DFT results

Compound, Case, Functional, Remark, Result
polar orthorhombic (Pca21) HfO2 with Ce on 12.5% of the cation sites, "stress-free, one quasi-random Hf28Ce4O64 cell", r²SCAN+rVV10, -, mean Born effective charge of Ce 5.49 e; mean Born effective charge of Hf 5.27 e; mean Born effective charge of O -2.65 e
monoclinic (P21/c) Hf0.5Zr0.5O2 with Ce on 6.25% of the cation sites, "clamped to the polar phase's (001) plane at -2% biaxial strain, in its own lowest orientation, one quasi-random Hf15Zr15Ce2O64 cell", r²SCAN+rVV10, -, mean Born effective charge of Ce 5.55 e; mean Born effective charge of Hf 5.23 e; mean Born effective charge of Zr 5.29 e; mean Born effective charge of O -2.64 e
Ce-doped tetragonal HfO2 (P42/nmc) with 6.25% of the cation sites substituted, "epitaxially strained to the (111) plane of the polar phase at -2% biaxial strain, in its own lowest-energy orientation, single Hf30Ce2O64 SQS", r²SCAN+rVV10, "the tetragonal cell is distorted, and is tetragonal only on average", mean Born effective charge of Ce 5.39 e; mean Born effective charge of Hf 5.11 e; mean Born effective charge of O -2.56 e
"polar orthorhombic (Pca21) ZrO2 with Ce on 12.5% of the cation sites, with the dopants clustered on neighbouring sites", "stress-free, Zr28Ce4O64 cell", r²SCAN+rVV10, -, mean Born effective charge of Ce 5.57 e; mean Born effective charge of Zr 5.44 e; mean Born effective charge of O -2.73 e
polar orthorhombic (Pca21) Hf0.5Zr0.5O2 with Ce on 12.5% of the cation sites, "(111) film, +2% biaxial strain, one Hf14Zr14Ce4O64 SQS", r²SCAN+rVV10, -, mean Born effective charge of Ce 5.49 e; mean Born effective charge of Hf 5.31 e; mean Born effective charge of Zr 5.38 e; mean Born effective charge of O -2.68 e
polar orthorhombic (Pca21) Hf0.25Zr0.75O2 with Ce on 3.12% of the cation sites, "cell and ions relaxed to zero stress, single Zr24Hf7CeO64 SQS cell", r²SCAN+rVV10, -, mean Born effective charge of Ce 5.53 e; mean Born effective charge of Zr 5.37 e; mean Born effective charge of Hf 5.29 e; mean Born effective charge of O -2.68 e
polar orthorhombic (Pca21) HfO2 with Ce on 12.5% of the cation sites, "(001) film, +2% biaxial strain, one Hf28Ce4O64 SQS", r²SCAN+rVV10, -, mean Born effective charge of Ce 5.46 e; mean Born effective charge of Hf 5.27 e; mean Born effective charge of O -2.65 e
Ce-doped tetragonal Hf0.5Zr0.5O2 (P42/nmc) with 6.25% of the cation sites substituted, "cell and ions relaxed to zero stress, single Hf15Zr15Ce2O64 SQS cell", r²SCAN+rVV10, -, mean Born effective charge of Ce 5.37 e; mean Born effective charge of Hf 5.35 e; mean Born effective charge of Zr 5.44 e; mean Born effective charge of O -2.70 e
monoclinic (P21/c) Hf0.5Zr0.5O2 with Ce on 12.5% of the cation sites, "stress-free, one quasi-random Hf14Zr14Ce4O64 cell", r²SCAN+rVV10, -, mean Born effective charge of Ce 5.50 e; mean Born effective charge of Hf 5.25 e; mean Born effective charge of Zr 5.32 e; mean Born effective charge of O -2.65 e
Ce-doped monoclinic Hf0.25Zr0.75O2 (P21/c) with 6.25% of cation sites substituted, "cell and ions relaxed to zero stress, single Zr23Hf7Ce2O64 SQS cell", r²SCAN+rVV10, -, mean Born effective charge of Ce 5.52 e; mean Born effective charge of Zr 5.31 e; mean Born effective charge of Hf 5.24 e; mean Born effective charge of O -2.65 e
Ce-doped tetragonal ZrO2 (P42/nmc) with 6.25% of the cation sites substituted, "epitaxially strained to the (111) plane of the polar phase at -3% biaxial strain, in its own lowest-energy orientation, single Zr30Ce2O64 SQS", r²SCAN+rVV10, "the tetragonal cell is distorted, and is tetragonal only on average", mean Born effective charge of Ce 5.44 e; mean Born effective charge of Zr 5.30 e; mean Born effective charge of O -2.65 e
polar orthorhombic (Pca21) HfO2 with Ce on 6.25% of the cation sites, "cell and ions relaxed to zero stress, single Hf30Ce2O64 SQS cell", r²SCAN+rVV10, -, mean Born effective charge of Ce 5.46 e; mean Born effective charge of Hf 5.24 e; mean Born effective charge of O -2.62 e